Simulation summary

* Cu2AuIn4 (space group No. 166): r²SCAN interband ε2 (0.5 eV) 68, interband ε2 (0.75 eV) 61, interband ε2 (1 eV) 49, interband ε2 (1.25 eV) 36, interband ε2 (1.5 eV) 27, interband ε2 (2 eV) 19
* Ca2Ni3Sn (space group No. 166): r²SCAN interband ε2 (3 eV) 9.2, interband ε2 (5 eV) 4.7
* CaLa5P6 (space group No. 12): r2SCAN+rVV10 interband ε2 (0.5 eV) 11, interband ε2 (0.75 eV) 6.5, interband ε2 (1 eV) 6.8, interband ε2 (1.25 eV) 7.2, interband ε2 (1.5 eV) 6.9, interband ε2 (2 eV) 6.2
* La5Al2 (space group No. 72): r²SCAN interband ε2 (3 eV) 10, interband ε2 (5 eV) 5.4
* Mg8Pd2Sn3 (space group No. 65): r²SCAN interband ε2 (0.5 eV) 60, interband ε2 (0.75 eV) 65, interband ε2 (1 eV) 55, interband ε2 (1.25 eV) 42, interband ε2 (1.5 eV) 33, interband ε2 (2 eV) 23
* Pd6SiSb2 (space group No. 189): r²SCAN interband ε2 (3 eV) 12, interband ε2 (5 eV) 6.7
* SrAg6Si2 (space group P4/mmm): r²SCAN interband ε2 (0.5 eV) 27, interband ε2 (0.75 eV) 27, interband ε2 (1 eV) 30, interband ε2 (1.25 eV) 26, interband ε2 (1.5 eV) 21, interband ε2 (2 eV) 15
* LaSc2Mg (space group No. 99): r²SCAN interband ε2 (0.5 eV) 81, interband ε2 (0.75 eV) 53, interband ε2 (1 eV) 44, interband ε2 (1.25 eV) 30, interband ε2 (1.5 eV) 25, interband ε2 (2 eV) 17
* CuAmSe2 (space group No. 156): r²SCAN interband ε2 (3 eV) 4.4, interband ε2 (5 eV) 5.9
* Heusler ErPd2Sn: r²SCAN interband ε2 (3 eV) 6.0, interband ε2 (5 eV) 10
* ordered Mn2Ge0.5Si0.5C (space group No. 187): r²SCAN interband ε2 (0.5 eV) 13, interband ε2 (0.75 eV) 23, interband ε2 (1 eV) 36, interband ε2 (1.25 eV) 31, interband ε2 (1.5 eV) 33, interband ε2 (2 eV) 30
* Fe2IrSi (space group No. 99): r²SCAN interband ε2 (0.5 eV) 26, interband ε2 (0.75 eV) 29, interband ε2 (1 eV) 23, interband ε2 (1.25 eV) 29, interband ε2 (1.5 eV) 37, interband ε2 (2 eV) 26
* Zr2TiN3 (space group No. 139): r²SCAN interband ε2 (0.5 eV) 6.3, interband ε2 (0.75 eV) 30, interband ε2 (1 eV) 37, interband ε2 (1.25 eV) 13, interband ε2 (1.5 eV) 7.4, interband ε2 (2 eV) 2.7
* Ta4CS5 (space group No. 12): r²SCAN interband ε2 (3 eV) 13, interband ε2 (5 eV) 8.0
* ordered AuIn0.5Ga1.5 (space group No. 115): r²SCAN interband ε2 (3 eV) 10, interband ε2 (5 eV) 3.9
* Zr4IrCu3 (space group No. 166): r²SCAN interband ε2 (0.5 eV) 78, interband ε2 (0.75 eV) 63, interband ε2 (1 eV) 47, interband ε2 (1.25 eV) 34, interband ε2 (1.5 eV) 27, interband ε2 (2 eV) 14
* Zn6Ga2Al (space group No. 12): r²SCAN interband ε2 (0.5 eV) 133, interband ε2 (0.75 eV) 88, interband ε2 (1 eV) 64, interband ε2 (1.25 eV) 58, interband ε2 (1.5 eV) 48, interband ε2 (2 eV) 38
* Sc3Mo4 (space group No. 139): r²SCAN interband ε2 (0.5 eV) 46, interband ε2 (0.75 eV) 32, interband ε2 (1 eV) 37, interband ε2 (1.25 eV) 33, interband ε2 (1.5 eV) 31, interband ε2 (2 eV) 25
* La3MgAl8 (space group R3m): r²SCAN interband ε2 (3 eV) 15, interband ε2 (5 eV) 6.6
* LaNiIn3 (space group No. 107): r²SCAN interband ε2 (0.5 eV) 48, interband ε2 (0.75 eV) 31, interband ε2 (1 eV) 25, interband ε2 (1.25 eV) 23, interband ε2 (1.5 eV) 22, interband ε2 (2 eV) 20
* Ca3Ni4Ge2 (space group C2/m): r²SCAN interband ε2 (0.5 eV) 33, interband ε2 (0.75 eV) 38, interband ε2 (1 eV) 28, interband ε2 (1.25 eV) 20, interband ε2 (1.5 eV) 16, interband ε2 (2 eV) 12
* Mg2Hg (space group No. 62): r²SCAN interband ε2 (3 eV) 7.4, interband ε2 (5 eV) 1.4
* NaEuS2 (space group No. 166): r²SCAN interband ε2 (0.5 eV) 4.0, interband ε2 (0.75 eV) 3.8, interband ε2 (1 eV) 3.1, interband ε2 (1.25 eV) 3.9, interband ε2 (1.5 eV) 2.3, interband ε2 (2 eV) 2.4
* LaZnGa2 (space group No. 63): r²SCAN interband ε2 (3 eV) 16, interband ε2 (5 eV) 9.1